HfSiO4 (amorphous), reaction Si-O + H2O → Si-OH + H-O of one molecule with one Si-O bond, at one 1.62 Å bond picked as typical, with the attacked Si bonded to 4 O, and the leaving O to 2 Si at an angle of 140° to the bond by transition-state theory on r2SCAN+rVV10 (remark: not checked against measurements; a learned potential made the glass; other bonds change too; the search is unsure in glasses with a metal; the highest of 2 saddles; includes the molecule's move from another atom, where it may react more easily; rough, as the saddle's unstable mode wasn't resolved; no tunnelling or back reaction) -> log10 of the reaction rate constant k in s⁻¹ at 400 °C, starting from the molecular precursor state beside the bond -8.4, log10 of the reaction rate constant k in s⁻¹ at 900 °C, starting from the molecular precursor state beside the bond 0.3
H2S adsorbed on α-cristobalite SiO2(101) with 2.4 OSiMe3 and 2.4 OH per nm², coverage 0.61 per nm², intact by HSE06-D3//r2SCAN+rVV10 (remark: not checked against measurements; one of several forms of this termination) -> electronic adsorption energy ΔE_ads, exothermic negative -0.52 eV
silicon (100) surface, 2×1 dimer reconstruction, with one hydrogen atom on each dimer atom, reaction Ru(chd)(CO)3 → Ru(chd)(CO)2* + CO (Ru(chd)(CO)3 = tricarbonyl(1,3-cyclohexadiene)ruthenium), 1.18 nm² cell, gas at 10 Pa by transition-state theory on rev-vdW-DF2//r2SCAN+rVV10 (remark: this method missed its lab check on sticking probabilities) -> Arrhenius activation energy referenced to the adsorbed state at 250 °C 1.45 eV, decadic logarithm of the rate coefficient in s⁻¹ for reaction out of the adsorbed state at 250 °C -0.3, decadic logarithm of the reverse reaction rate constant, k in s⁻¹, at 250 °C 5.4, log10 of the reaction probability per impingement at T = 250 °C -14.5
amorphous Ga-Zn oxide (Ga:Zn = 1:2), Zn atom (with a share of the trapped electrons; neighbours O at 1.98, 2.04 and 2.05 Å; nearest metal Ga at 2.38 Å; 3.55 Å from the defect) at interstitial H (charge -1; as a hydroxyl; nearest metals Zn at 2.4 Å, Ga at 2.5 Å, Zn at 2.5 Å, Zn at 2.5 Å and Ga at 3.0 Å) by HSE06 on r2SCAN geometries (remark: such values missed their lab check; a learned potential made the glass; metals trap two of the electrons, and in HSE06 such forms are almost never as stable as charge +1) -> ⁶⁷Zn C_Q -24.5 MHz, quadrupole asymmetry parameter η 0.60